Calculated properties

| Compound | Space group | Case | Functional | Remark | Result |
|---|---|---|---|---|---|
| RuIrCo2 | P4/mmm | on the lattice of TaIrCo2 | GGA-PBE | - | net magnetic moment μ 0.51 μB/atom |
| BiBr8Ta | P2/m | - | optB88-vdW | without LO-TO splitting | highest Γ-point phonon frequency 243 cm-1 |
| NbVO4 | Cmmm | - | r2SCAN meta-GGA | - | density of states within about 0.2 eV of the Fermi energy 0.235 states/eV per atom; spin polarization ratio near the Fermi energy 92.33 %; largest local magnetic moment (spin contribution) 1.794 μ_B |
| O6ScY3 | P3m1 | - | MACE-MPA-0 (machine-learned potential) | - | average volume per atom 13.3 Å³ per atom |